First-principles data

wurtzite AlN, Mn_Al, charge +1, spin 3/2, about Cs symmetry, nucleus: Al with 4 N at 1.87 to 1.94 Å, 3.11 Å from the atom with the most spin, mean of 2 alike by r2SCAN on HSE06 geometries => quadrupole coupling constant CQ(²⁷Al) 4.33 MHz, Voronoi spin population of the atom 0.009 electrons
c-BN, Pb_B, atoms exchanged with reservoirs of the pure elements by rev-vdW-DF2 with HSE06 band edges (remark: not converged with the cell's size; not checked against measurements) => defect formation energy E^f for a mid-gap Fermi level 14.61 eV, defect charge state q (EF at midgap) 1 e
θ-TaN (P-6m2), vacancy-assisted diffusion of substitutional Mo on Ta sites, path: the lowest for long-range travel within one plane by PBEsol (remark: not checked against measurements) => activation energy for migration 3.76 eV
α-cristobalite SiO2(101) with 4.9 single silanols per nm², band of the O-H stretch of OH bonded to Si (the lower in wavenumber of 2 such; one mode per cell) at the reacting site after the step Y-O-H* + HfCl4 → Y-O-HfCl3* + HCl (earlier: YCp3 binds at O-H and loses Cp as CpH, then H2O replaces the grafted group's Cp with OH, releasing CpH (twice)), 1.6 nm² cell by r2SCAN+rVV10 (remark: one OH had gained or lost an atom beforehand, which the equation doesn't show; the product may have lower forms) => ⟨d⟩ of the stretching bonds 0.965 angstrom, Cartesian interatomic force constant along the bond 48.7 eV/Å²
interstitial H defect in the near-interface region of an Al2O3/4H-SiC(0001) stack, 3.8 Å into a-Al2O3 from interface 2 (C-face 4H-SiC(000-1)/Al2O3), coordinated by 2 O in charge state +1, by 1 O in charge state -1 by HISS (remark: one site in one model; shallow levels aren't counted; includes a wider rearrangement of the stack; involves a charge that breaks a bond of the interface's own; the H stays a proton, with its electrons on the stack's own atoms) => stable charge state in the p-type limit (EF at the top of the 4H-SiC valence band) 1 e, stable charge state for EF at the 4H-SiC conduction band minimum -1 e
amorphous In-Zn oxide (In:Zn = 1:3), O atom (bonded to 4 Zn; 3.26 Å from the defect) at an O vacancy holding one H (charge +1; as H on metal; the missing O was bonded to 2 In and 2 Zn; nearest metals Zn at 1.9 Å, Zn at 2.2 Å, In at 2.4 Å, In at 2.4 Å and Zn at 3.1 Å) by r2SCAN (remark: not checked against measurements; a learned potential made the glass; without the cell's charged background, about 0.2 eV higher per unit of positive charge; with the core hole its sign may differ) => initial-state contribution to the O 1s binding energy shift from the average over O atoms in the defect-free film 0.17 eV, initial-state contribution to the O 1s binding energy shift, referenced to the same atom with no defect present 0.06 eV
isolated slab with 6 metal-atom layers built from bulk P42/nmc Hf0.5Zr0.5O2 in the (101) orientation, indices relative to a 3.6 × 3.6 × 5.2 Å cell, Hf and Zr ordered in alternate planes, without passivation, 2 Sm_Hf and 1 O vacancy per 45 Å² cell, dopants in the slab's central layers by r2SCAN+rVV10 (remark: not checked against measurements; the doped film is only metastable; includes a rearrangement of a face) => E_sol(Sm), bixbyite Sm2O3 consumed, monoclinic HfO2 released -0.188 eV per Sm, absolute value of the change in the vacuum potential jump on dopant incorporation 0.50 eV
hexagonal Pd2Si (P-62m), Os_Si, lowest-energy inequivalent site, rich limits bounded by the elemental phases or spontaneous vacancy formation, competing compounds not considered by optB86b-vdW on r2SCAN geometries (remark: not checked against measurements) => Os impurity formation energy in the Pd-rich limit, referenced to bulk Os 2.29 eV, Os impurity formation energy in the Si-rich limit, referenced to bulk Os 4.31 eV
fluorinated m-HfO2(-111), F areal density 18.3 × 10¹⁴ cm⁻², reaction Hf* + 4 F* + NMe3(g) → Hf vacancy + HfF4(NMe3)(g) at a top Hf atom (originally bonded to 6 F; already out on the surface, 6.3 Å from its lattice site), reconstructed surface, 1.31 nm² cell by rev-vdW-DF2//r2SCAN+rVV10 (remark: not checked against measurements; the surface has many rebuilt forms, and lower ones may exist; the surface is metastable, as it has a lower form) => overall reaction energy per atom removed 0.91 eV
product adduct in the gas-phase ligand-exchange reaction of WO(C2H5)F3 with Zn(C2H5)2 to give WO(C2H5)2F2 and Zn(C2H5)F, singlet spin state by PW6B95-D3(BJ)//ωB97X-D3(BJ) (remark: not checked against measurements) => enthalpy minus the summed enthalpies of the isolated reactants, all at 298 K -75.4 kJ/mol
hydroxylated (001)-oriented monoclinic HfO2 surface with 7.6 × 10¹⁴ bridging OH/cm², band of the antisymmetric Mo-O stretch of O bonded to two Hf and Mo (mixed with the symmetric Hf-O stretch of O bonded to two Hf and Mo; the lower in wavenumber of 2 such; one mode per cell) at the reacting site after the step O-H* + O-MoO2Cl* → (O)2MoO2* + HCl (earlier: MoO2Cl2 binds at O-H and loses Cl as HCl), computational cell 1.1 nm² in area by PBEsol (remark: not checked against measurements; the product may have lower forms; less sure, as it couples to atoms that were held; rough, from few k-points) => in-plane infrared intensity Ix + Iy per cell 400 km/mol
the aqueous cleavage of the Si-O bond of Si(OH)2F-OSiH3 (a cluster model of SiO2) by H3PO4 with H3O⁺, 3 further explicit waters, etchant at 1 mol/L, its parts already together, associative path by PBE0-D3(BJ)/SMD//B3LYP-D4 (remark: this method missed its lab check; the change with temperature is unreliable) => log10 of the pseudo-first-order Eyring rate constant per bond in s⁻¹ at 80 °C and 1 mol/L preassociated etchant 0.8, log10 of the pseudo-first-order Eyring rate constant per bond in s⁻¹ at 160 °C and 1 mol/L preassociated etchant 0.9
cubic CoSi2 (Fm-3m), C1 fluorite lattice, fully relaxed shear along [001] on the (110) plane by r2SCAN (remark: the structure may change to another form before the highest stress; past the first instability in r2SCAN) => true shear stress τ at γ = 14.9% 9.44 GPa, true shear stress τ at γ = 15.8% 9.43 GPa, true shear stress τ at γ = 16.6% 9.69 GPa, true shear stress τ at γ = 17.5% 10.4 GPa, true shear stress τ at γ = 21% 13.8 GPa, true shear stress τ at γ = 24.5% 17.0 GPa
Cl_O defect in melt-quenched amorphous InGaZnO4 (quench rate: 270 K/ps), O position, pre-defect bond distances (Å): 1.84 (Ga), 2.05 (Zn), 2.14 (In), 2.18 (Zn), EC − EF = 0, ref. ½Cl2 and ½O2 by HISS (remark: a learned potential made the glass; not checked against measurements; one site in one model; includes a lasting rearrangement of the glass) => E^f (q = +1) 2.72 eV
a-In–Ga–Zn–O with cation ratio In:Ga:Zn = 1:1:2, Zn atom (bonded to 3 O; 3.62 Å from the defect) at an O vacancy holding one H (charge +1; as H on metal; the missing O was bonded to 2 Ga and 1 Zn; nearest metals Ga at 1.7 Å, Zn at 2.1 Å, Ga at 2.4 Å, Zn at 3.5 Å and Zn at 3.6 Å) by HSE06 on r2SCAN geometries (remark: such values missed their lab check; a learned potential made the glass) => nuclear quadrupole coupling constant C_Q of ⁶⁷Zn 53.9 MHz
tetragonal rutile SnO2, V_Sn, total magnetic moment 0 μB for q = 0 and 1 μB for q = -1, metastable configuration at q = 0 by HISS (remark: the same atoms are lower as another defect; a lower electronic state was found; one vibration describes it poorly; such values missed their lab check) => mean number of phonons emitted (Huang–Rhys factor) on relaxing in charge state 0 from the charge -1 geometry 26, ħω_eff, charge state q = 0, along the 0/-1 configuration coordinate 85 meV, ħω_eff, charge state q = -1, along the 0/-1 configuration coordinate 37 meV
Ga-Zn-O in the amorphous phase (Ga:Zn at. ratio 1:1), Ga atom (bonded to 4 O; 3.52 Å from the defect) at an O vacancy with one H 2.5 Å away (charge -1; as H on metal; the missing O was bonded to 1 Ga and 2 Zn; the metals nearest to the vacant site are Ga at 1.6 Å, Zn at 1.7 Å, Zn at 2.2 Å, Ga at 2.9 Å and Ga at 3.3 Å) by r2SCAN (remark: not checked against measurements; a learned potential made the glass; metals trap two of the electrons; without the cell's charged background, about 0.2 eV higher per unit of positive charge; with the core hole its sign may differ) => initial-state contribution to the Ga 1s binding energy shift from the average over Ga atoms in the defect-free film -0.31 eV, initial-state contribution to the Ga 1s binding energy shift, referenced to the same atom with no defect present -0.03 eV
Ca-substituted perovskite BaZrO3 (4 Ca on Ba sites per 8 formula units), SQS (one configuration), zero-stress relaxation, space group Pm by r2SCAN+rVV10 (remark: not checked against measurements) => Δr_max(Ca) from the ideal site 0.48 angstrom, Δr_max(Zr) from the ideal site 0.15 angstrom
In-Ga-O in the amorphous phase (In:Ga at. ratio 2:1), O atom (bonded to 1 In and 2 Ga; 1.79 Å from the defect) at interstitial H (charge +1; as a hydroxyl; nearest metals In at 2.4 Å, In at 2.4 Å, In at 2.7 Å, Ga at 2.7 Å and Ga at 2.9 Å) by LAK on r2SCAN geometries (remark: such values missed their lab check; a learned potential made the glass) => ¹⁷O quadrupolar coupling constant C_Q 3.73 MHz
a-In–Ga–Zn–O with cation ratio In:Ga:Zn = 1:3:6, O atom (neighbours Ga at 1.77 Å (which has 4 O), Zn at 1.92 Å (4 O), Zn at 2.11 Å (4 O); 2.22 Å from the defect) at an O vacancy holding one H (charge +1; as H on metal; the missing O was bonded to 2 Ga and 2 Zn; nearest metals Zn at 1.8 Å, Ga at 1.9 Å, Ga at 2.4 Å, Zn at 2.4 Å and Ga at 3.5 Å) by HSE06 on r2SCAN geometries (remark: such values missed their lab check; a learned potential made the glass) => ¹⁷O quadrupolar coupling constant C_Q -4.37 MHz, quadrupolar asymmetry parameter ηQ 0.78
clean (110)-oriented GaAs surface, N atom (in C6H18N3Ti; bonded to 2 C and Ti; one of 2 alike) of the adsorbed product of the step Ti(NMe2)4 → Ti(NMe2)3* + NMe2*, at a coverage of 0.74/nm² by PBEsol ΔSCF on r2SCAN+rVV10 geometries (remark: not checked against measurements; the product may have lower forms; less sure, as electrons probably drifted into a level that the hole pulls down) => ΔBE(N 1s) vs. N bonded to 2 C and Ti in Ti(NMe2)4(g) 0.56 eV
Si0.5Ge0.5(100) in which the dimer Si carries OH and the dimer Ge carries H, alternating sides along the row, band of the Ge-H stretch of GeH bonded to three Si (one mode per cell) at the reacting site before the step O-H* + SiMe3(NMe2) → O-SiMe3* + HNMe2, computational cell 1.2 nm² in area by PBEsol (remark: not checked against measurements; one random arrangement of the alloy) => infrared band strength per cell for out-of-plane polarisation 33 km/mol
P at the Σ3 (112)[1-10] twin (coherent, symmetric tilt) in bcc W, replacing W, 2.71 solute atoms per nm² by LAK + Landauer transport (remark: the same calculation in r2SCAN missed its lab check on pure metals' clean boundaries; may not be converged) => excess specific resistance relative to the clean boundary 0.48 fΩ m², resistance-area product 1.58 fΩ m², R̄ 53.6 %, ballistic Landauer conductance per unit area 0.3392 ×10¹⁵ S/m²
Si(100)-(2×1):F with one F per dimer Si atom, one impact of a neutral 5 eV F atom, normal incidence, impact parameter 1.31 Å to Si (2.5 Å below the top) and 0.63 Å to another Si (3.9 Å below the top), slab at 0 K by r2SCAN molecular dynamics (remark: one trajectory, not a mean) => largest depth attained by F along the inward normal from the uppermost host atom (negative above it) 3.86 angstrom, nearest approach of the impinging particle to any fluorine atom 2.13 angstrom, nearest approach of the impinging particle to any silicon atom 1.48 angstrom, maximum Si recoil energy in the slab 1.83 eV, maximum F recoil energy in the slab 0.15 eV
a-In–Ga–Zn–O with cation ratio In:Ga:Zn = 5:1:6, O atom (bonded to 4 In; 3.44 Å from the defect) at an O vacancy with one H 2.5 Å away (charge -1; as H on metal; the missing O was bonded to 3 In; the metals nearest to the vacant site are In at 1.9 Å, In at 2.2 Å, In at 2.4 Å, In at 2.5 Å and Ga at 3.6 Å) by LAK on r2SCAN geometries (remark: such values missed their lab check; a learned potential made the glass; it may ionize in a larger cell; metals trap two of the electrons, and in HSE06 such forms are almost never as stable as charge +1; includes a lasting rearrangement of the glass) => ¹⁷O quadrupolar coupling constant C_Q 2.13 MHz
Ti2AlN (P63/mmc), Nb migration by the vacancy mechanism, on Al's site, paired with a vacancy of Al by r2SCAN (remark: not checked against measurements; activation energies built on it missed their lab check) => barrier to migration parallel to the (001) plane 0.97 eV, peak energy of the highest impurity–vacancy exchange step, measured from the most strongly bound impurity–vacancy pair 0.88 eV
chromium at the coincidence-lattice interface between the (111) face of Cu and the (0001) face of Ru, one solute per 0.72 nm² of interface, lattice-matched at 13:12 surface cells with a 16.1° twist, mismatch strain of -2.7% and -2.7% taken up by Ru by RPBE (remark: the same calculation in r2SCAN missed its lab check; an idealized interface, with no sites tried inside the Ru; the conductor would break within itself first) => change in ideal work of separation per segregant atom, Rice-Wang thermodynamic model, segregant on the Cu fracture surface (negative if embrittling) 0.41 eV
β-Ga2O3 (C2/m), Si_i, +4 charge state, 1 × 10²⁰ defects per cm³, excluding scattering by free carriers, isotropic average by r2SCAN + T-matrix and Boltzmann transport (remark: this method missed its lab check on dopants that give free carriers; the defect's scattering is probably a little low; rough, as a distortion around the defect is nearly unstable) => lattice contribution to thermal conductivity at 300 K including boundary scattering with Lb = 20 nm 4.06 W/m·K, lattice contribution to thermal conductivity at 300 K including boundary scattering with Lb = 100 nm 5.50 W/m·K, lattice contribution to thermal conductivity at 300 K including boundary scattering with Lb = 1000 nm 7.43 W/m·K
AlMe2(OiPr) adsorbed on fluorinated bixbyite In2O3(111), with 3.4 bridging F per nm², coverage 0.56 per nm², reacted: split into AlC4H10O (on F, In and O) and CH3 (on O), 1 Al-C bond opened by rev-vdW-DF2//r2SCAN+rVV10 (remark: not checked against measurements; electrons probably enter the slab's conduction band, so it's sensitive to the cell and method; counts from the monomer, though the vapour can be largely dimers; other products may be lower) => ΔE_ads, reactive, from the gas phase (exothermic < 0) -3.48 eV
polar orthorhombic (Pca21) HfO2 with N on 3.12% of the anion sites and H on 3.12% of the anion sites, stress-free, Hf32O60N2H2 cell by r2SCAN (remark: not checked against measurements) => average high-frequency dielectric constant ε∞ 4.82
monoclinic ZrO2 (P2_1/c), C_O-Mg_Zr associate, most favourable atomic arrangement for each defect charge by HSE06 (remark: the supercell may bias an open shell's anisotropy; not checked against measurements) => change in defect formation energy at -1.5% volumetric strain under hydrostatic deformation, charge state 0 28 meV, change in defect formation energy at +1.5% volumetric strain under hydrostatic deformation, charge state 0 -6 meV, change in defect formation energy at -2% biaxial strain in the (001) plane for charge state 0 -12 meV, change in defect formation energy at +2% biaxial strain in the (001) plane for charge state 0 -68 meV, ΔEf (q = 0) at -1% strain under uniaxial stress along [100] 62 meV, ΔEf (q = 0) at +1% strain under uniaxial stress along [100] -54 meV
cleavage by aqueous H3PO4 of the Hf–N bond in a Hf(OH)3-NHHf(OH)3 cluster modeling the oxidized surface of hafnium nitride, pathway other than the lowest located, new ligand first coordinates at the metal center, 3 additional waters treated explicitly, 1 molar etchant by ωB97M-V/C-PCM//B3LYP-D4 (remark: this method missed its lab check; the metal has fewer neighbors than in many solids, so may react far more easily than its film; the metal may hold too few waters; ωB97M-V's barriers on metals are below measured ones; forms with a further bridge, which can be much lower, were left out) => free energy of activation ΔG_act (25 °C, max. rise from reactants or any prior minimum) 95.5 kJ/mol